Computed values

Within PET-MAD-S 1.6 (machine-learned potential), Sn₄PbSe₅S (#12) is found to have a formation energy per atom of -0.44 eV/atom. Within DFT (r2SCAN), AgFeRh₄AlGa (#119) (remark: doubtful: it includes the strain energy of another functional's geometry) is found to have a formation energy per atom of -0.47 eV/atom. Zr₂GeSiO₈ (#5) was studied in MACE-MPA-0 (machine-learned potential), where its formation energy per atom equals -2.79 eV/atom. Within BEEF-vdW, ScZrN₂ (#166) (remark: doubtful: it includes the strain energy of another functional's geometry) is found to have a formation energy per atom of -1.83 eV/atom. CrWMn₂Rh₁₂ (#139) was studied in DFT (PBEsol), where its formation energy per atom equals -0.17 eV/atom. CaHSBr (#186) was studied in PET-OMAD-S (machine-learned potential), where its formation energy per atom equals -1.41 eV/atom. Rb₂OsF₆ (#225) was studied in DFT (PBEsol), where its formation energy per atom equals -2.25 eV/atom. Within PBEsol+D3(BJ), CaSn₃GeO₉ (#5) (remark: doubtful: it includes the strain energy of another functional's geometry) is found to have a formation energy per atom of -1.75 eV/atom. Within DFT-LDA, In₃Al₂P₅ (#12) is found to have a formation energy per atom of -0.16 eV/atom. Ti₃CAs (#63) was studied in DFT (r2SCAN), where its formation energy per atom equals -1.06 eV/atom. Within DFT (r2SCAN), InAu₃Sn₃ (#148) is found to have a formation energy per atom of -0.06 eV/atom. Within DFT (r2SCAN), Lu₃TeSe₂H₃ (#155) is found to have a formation energy per atom of -1.41 eV/atom. Mo₂CuAl₃ (#194) was studied in hybrid DFT (HSE06) (remark: doubtful: it includes the strain energy of another functional's geometry), where its formation energy per atom equals -0.19 eV/atom. Within DFT (r2SCAN), Ti₈Ru₅Ir (#1) is found to have a formation energy per atom of -0.75 eV/atom. YIrO₄ (#14) was studied in SCAN+rVV10 (remark: doubtful: it includes the strain energy of another functional's geometry), where its formation energy per atom equals -2.17 eV/atom. Within rVV10, an ultrathin sheet of Hf₃Zr₂S₆Te₄ (#8) (1-layer) is found to have a formation energy per atom of -1.22 eV/atom.